DFT results

compound; system; method; remark; result
clean (111) surface of rhodium; "O atom (in OH; bonded to H, and to 3 Rh of the surface) of the adsorbed product of the step H2O → OH* + H* (H2O dissociates at a bond to H), surface coverage 1.01 nm⁻²"; RPBE ΔSCF on r2SCAN+rVV10 geometries; the product may have lower forms; O 1s core-level binding energy (CLBE, Fermi-level reference, aligned to one measured peak) 531.24 eV
Ru(0001) slab with an ordered (2×2) overlayer of O adatoms in threefold hcp positions (¼ monolayer); "O atom (bonded to C and Hf; one of 2 alike) of intact adsorbed Hf(OtBu)4, surface coverage 0.57 nm⁻²"; RPBE ΔSCF on r2SCAN+rVV10 geometries; "its lab check passed, but had no case like this; a bond of the surface opens"; O 1s core-level binding energy (CLBE, Fermi-level reference, aligned to one measured peak) 530.48 eV
hydroxylated monoclinic HfO2(-111), with 2.3 terminal OH and 2.3 bridging OH per nm²; "surface O atom (bonded to 2 Hf, and to Al of the adsorbate; 0.7 Å below the adsorbate-free surface's top heavy atom) beside the adsorbed product of the step O-AlMeCl* + H2O → O-AlCl(OH)* + CH4 (earlier: AlMe2Cl monomer binds at O-H and loses Me as CH4), coverage 0.76 per nm²"; r2SCAN ΔSCF on r2SCAN+rVV10 geometries; "its lab check passed, but had no case like this; the product may have lower forms"; "EB(O 1s) (adsorbate-free surface E_vac = 0, calibrated to one experimental line) 535.30 eV; O 1s binding energy shift relative to the substrate peak 0.10 eV; ΔBE_initial(O 1s) vs. substrate peak -0.48 eV; ΔBE_final(O 1s) vs. substrate peak 0.58 eV"
In2O3(111) (bixbyite, clean surface); "surface O atom (bonded to H and 3 In; 0.1 Å above the adsorbate-free surface's top heavy atom) beside reacted HCl (split into Cl (on In) and H (on O)), surface coverage 0.56 nm⁻²"; r2SCAN ΔSCF on r2SCAN+rVV10 geometries; "its lab check passed, but had no case like this; other products may be lower"; "EB(O 1s) (adsorbate-free surface E_vac = 0, calibrated to one experimental line) 537.08 eV; O 1s binding energy shift relative to the substrate peak 2.14 eV; ΔBE_initial(O 1s) vs. substrate peak 0.97 eV; ΔBE_final(O 1s) vs. substrate peak 1.17 eV"
pristine (010) facet of β-phase Ga2O3; "surface O atom (bonded to 2 Ga, and to Al of the adsorbate; level with the adsorbate-free surface's top heavy atom) beside reacted AlMe2Cl (split into CH3AlCl (on Ga and O) and CH3 (on Ga)), surface coverage 0.73 nm⁻²"; r2SCAN ΔSCF on r2SCAN+rVV10 geometries; "its lab check passed, but had no case like this; the surface is metastable, as it has a lower form; other products may be lower"; "EB(O 1s) (adsorbate-free surface E_vac = 0, calibrated to one experimental line) 536.80 eV; O 1s binding energy shift relative to the substrate peak 0.46 eV; ΔBE_initial(O 1s) vs. substrate peak 0.26 eV; ΔBE_final(O 1s) vs. substrate peak 0.20 eV"
unpassivated germanium (100) in the p(2×2) tilted-dimer structure; O atom (bonded to C and Al, and to Ge of the surface) of intact adsorbed AlMe2(OiPr), surface coverage 0.78 nm⁻²; HSE06 ΔSCF on r2SCAN+rVV10 geometries; its lab check passed, but had no case like this; EB(O 1s) (adsorbate-free surface E_vac = 0, calibrated to one experimental line) 536.62 eV
hydroxylated wurtzite ZnO(0001) surface with 5.6 OH per nm² in bridge sites; "O atom (in C2H5OZn; bonded to C and Zn, and to Zn of the surface) of the adsorbed product of the step O-ZnEt* + H2O2 → O-Zn(OEt)* + H2O (earlier: ZnEt2 binds at O-H and loses Et as C2H6), surface coverage 0.92 nm⁻²"; PBEsol ΔSCF on r2SCAN+rVV10 geometries; "its lab check passed, but had no case like this; the slab has an unscreened polarization field; the slab's own field lowers the top's lines by roughly 0.2 eV against the substrate's; the product may have lower forms"; "EB(O 1s) (adsorbate-free surface E_vac = 0, calibrated to one experimental line) 534.30 eV; O 1s binding energy shift relative to the substrate peak 0.78 eV"
hydroxylated m-ZrO2(001) at a bridging OH coverage of 7.5 nm⁻²; "O atom (in C9H21O3Ti; bonded to C and Ti, and to Zr of the surface) of the adsorbed product of the step O-H* + Ti(OiPr)4 → O-Ti(OiPr)3* + iPrOH, surface coverage 0.93 nm⁻²"; PBEsol ΔSCF on r2SCAN+rVV10 geometries; "its lab check passed, but had no case like this; the product may have lower forms"; "EB(O 1s) (adsorbate-free surface E_vac = 0, calibrated to one experimental line) 536.23 eV; O 1s binding energy shift relative to the substrate peak 1.10 eV"
hydroxylated hexagonal La2O3(0001), with 10.0 OH per nm²; "O atom (bonded to H and C, and to La of the surface; donating an H bond to O) of intact adsorbed MeOH, coverage 0.83 per nm²"; HSE06 ΔSCF on r2SCAN+rVV10 geometries; "its lab check passed, but had no case like this; one of several forms of this termination; the surface is metastable, as it has a lower form; a bond of the surface opens; a little less sure, as it converged slowly"; EB(O 1s) (adsorbate-free surface E_vac = 0, calibrated to one experimental line) 536.39 eV
SiO2(101) (α-cristobalite, single SiOH: 4.9 nm⁻²); "O atom (in CH3AlClO3; bonded to O and C; accepting an H bond from O) of the adsorbed product of the step O-AlMeCl* + O3 → O-AlCl(CH2-OOOH)* (earlier: AlMe2Cl monomer binds at O-H and loses Me as CH4), surface coverage 0.61 nm⁻²"; PBEsol ΔSCF on r2SCAN+rVV10 geometries; "its lab check passed, but had no case like this; the product may have lower forms"; "EB(O 1s) (adsorbate-free surface E_vac = 0, calibrated to one experimental line) 539.99 eV; O 1s binding energy shift relative to the substrate peak 2.05 eV"
bare anatase TiO2(101); O atom (bonded to Mo) of intact adsorbed MoOCl4, coverage 0.86 per nm²; HSE06 ΔSCF on r2SCAN+rVV10 geometries; "its lab check passed, but had no case like this; partly dissociated, with a bond stretched by over 18%; at best metastable, as a reacted form is lower"; "EB(O 1s) (adsorbate-free surface E_vac = 0, calibrated to one experimental line) 537.40 eV; O 1s binding energy shift relative to the substrate peak 1.75 eV"
pristine (001) facet of C54-type TiSi2; O atom (bonded to S, and to Ti of the surface) of intact adsorbed SO2, surface coverage 0.64 nm⁻²; RPBE ΔSCF on r2SCAN+rVV10 geometries; "its lab check passed, but had no case like this; the thin slab distorts; the surface is metastable, as it has a lower form; at best metastable, as a reacted form is lower"; O 1s core-level binding energy (CLBE, Fermi-level reference, aligned to one measured peak) 531.48 eV
amorphous Ta2O5 with 4.7 OH groups/nm²; "surface O atom (bonded to H and Ta, and to Al of the adsorbate; 0.7 Å below the adsorbate-free surface's top heavy atom; one of 2 alike) beside the adsorbed product of the step O-H* + O-AlMe(OiPr)* → (O)2Al(OiPr)* + CH4 (earlier: AlMe2(OiPr) monomer binds at O-H and loses Me as CH4), surface coverage 0.79 nm⁻²"; r2SCAN ΔSCF on r2SCAN+rVV10 geometries; "its lab check passed, but had no case like this; one small patch, and a learned potential made the glass; the surface is metastable, as it has a lower form; the product may have lower forms"; "EB(O 1s) (adsorbate-free surface E_vac = 0, calibrated to one experimental line) 537.74 eV; O 1s binding energy shift relative to the substrate peak 2.50 eV; ΔBE_initial(O 1s) vs. substrate peak 0.83 eV; ΔBE_final(O 1s) vs. substrate peak 1.67 eV"
amorphous Al2O3 with 7.2 F atoms/nm²; O atom (bonded to C, and to Al of the surface) of intact adsorbed CO2, surface coverage 0.90 nm⁻²; PBEsol ΔSCF on r2SCAN+rVV10 geometries; "its lab check passed, but had no case like this; one small patch, and a learned potential made the glass; the surface is metastable, as it has a lower form"; "EB(O 1s) (adsorbate-free surface E_vac = 0, calibrated to one experimental line) 542.41 eV; O 1s binding energy shift relative to the substrate peak 4.67 eV"
clean (111) surface of aluminum; "O atom (in C5H7O2; bonded to C, and to Al of the surface; one of 2 alike) of the adsorbed product of the step Cu(acac)2 → Cu(acac)* + acac*, surface coverage 0.91 nm⁻²"; RPBE ΔSCF on r2SCAN+rVV10 geometries; "its lab check passed, but had no case like this; the product may have lower forms"; O 1s core-level binding energy (CLBE, Fermi-level reference, aligned to one measured peak) 531.65 eV